| Crystal | Space group | Method | Shear modulus (Hill average) [GPa] | Young's modulus (Hill average) [GPa] | Highest zone-centre vibration of the computed cell [cm⁻¹] | Poisson's ratio (Hill average) | Longitudinal speed of sound in a polycrystal [km/s] | Transverse speed of sound in a polycrystal [km/s] |
|---|---|---|---|---|---|---|---|---|
| Ba4BiAsSb2O12 | I4/mmm, #139 | MACE-MPA-0 (machine-learned potential) | 60.17 | 154.7 | 600.7 | 0.285 | 5.422 | 2.971 |